| formula | symmetry | case | functional | remark | result |
|---|---|---|---|---|---|
| BaPd3Ga2 | #191 | zinc on the palladium site, 1/18 substitution | r²SCAN+SOC | - | electronic density of states near the Fermi level (within about 0.4 eV) 0.374 states/eV per atom |
| FrK2CrO4(1 0 0) surface | #121 | 6.4 Å thick | r²SCAN | - | total magnetic moment per atom 0.12 μB/atom |
| Ta2Co2AlSb(1 1 0) surface | #122 | 10.2 Å thick | HSEsol+SOC | doubtful: the gap is so narrow that the bands may be crossed or inverted | calculated energy band gap 0.13 eV |
| PbFCl-type YSF(1 0 0) surface | - | 3.7 Å thick | GGA-PBEsol | - | surface energy 0.53 J/m2 |